DFT results

Compound  Symmetry  Theory  Interband ε2 (3 eV)  Interband ε2 (5 eV)
Sc$_{3}$Au$_{5}$  P$\bar{6}$2m, #189  r2SCAN  9.3  9.6